DFT results

Compound	Symmetry	Functional	Result
Ca6Au2N3Cl	#164	r2SCAN + spin-orbit coupling	hole-band spin splitting 0.00 meV; coefficient α of the SOC-induced valence-band spin splitting 0.00 eV Å; SOC-induced conduction-band spin splitting 0.00 meV; linear spin-splitting coefficient of the conduction band 0.00 eV Å
PtIn6Si2O9	Fm-3m	HSE06	theoretical energy band gap 2.70 eV
C7H5Br2NO2	#2	r2SCAN+rVV10	formation enthalpy -0.13 eV/atom
ordered TiFe2Ga0.5Al0.5	#123	r2SCAN	Fermi-level DOS projected onto Ti 3d orbitals (per eV per Ti atom) 0.20; Fermi-level DOS projected onto Fe 3d orbitals (per eV per Fe atom) 1.02; Fermi-level DOS projected onto Ga 4s orbitals (per eV per Ga atom) 0.014; Fermi-level DOS projected onto Ga 4p orbitals (per eV per Ga atom) 0.090; Fermi-level DOS projected onto Al 3p orbitals (per eV per Al atom) 0.072
CsMgMnCl6	#5	r2SCAN+U+rVV10	conduction-band effective mass along b 5.8 m_e; electron effective mass along [101] 6.8 m_e; effective electron mass at 9° to the [10−1] direction 40 m_e
NiGe4	#123	r2SCAN+rVV10	volumetric mass density 6.86 g cm⁻³
V2Ru3Ir	#10	r2SCAN	V/N 13.5 Å³/atom
K2InPuBr6	P21/c	r2SCAN+U	ΔE_hull 32 meV atom⁻¹; volumetric mass density 4.11 g cm⁻³
C10H12N8O4	#15	r2SCAN+rVV10	avg. Bader vol. (C) 7.0 Å³; avg. Bader vol. (H) 2.8 Å³; avg. Bader vol. (O) 16.8 Å³; avg. Bader vol. (N) 17.1 Å³
Cs3Co2F9	C2/c	r2SCAN+U	electron effective mass m_n* (density of states) 22 m_e; N_C (300 K) 2.6e+21 per cm³; E(next same-spin CB) − E(lowest CB) 0.00 eV; energy of the opposite-spin conduction band minimum above the CBM 4.61 eV; effective hole mass 46 m_e; hole DOS effective mass 16 m_e
Na3Cu(NO3)(P2O7)·3H2O	#11	r2SCAN+U	nearest-neighbour H–O distance 0.97 Å; nearest-neighbour N–O distance 1.25 Å; nearest-neighbour P–O distance 1.51 Å; nearest-neighbour Cu–O distance 1.95 Å; nearest-neighbour Na–O distance 2.28 Å
Rh2ZnIn	P4/mmm	r2SCAN	R at λ = 450 nm 50 %; R at λ = 550 nm 53 %; R at λ = 633 nm 54 %; R at λ = 650 nm 53 %
FeIn2PuO8	#65	r2SCAN+U	absolute local spin moment on Fe including SOC 3.89 μ_B; absolute local spin moment on Pu including SOC 1.27 μ_B
CoZr2S4	#8	r2SCAN	conduction-band effective mass 0.63 m_e
CaGaSn2	#123	r2SCAN	unsigned quadrupole coupling constant (QCC) of Ga 16.4 MHz; highest NQR transition frequency for Ga 8.20 MHz; EFG tensor eigenvalue V_zz for Sn 11.9 ×10²¹ V/m²; η_Q(Sn) 0.64
Li4PbCrO6	#5	r2SCAN	absolute local spin moment on Cr including SOC 1.62 μ_B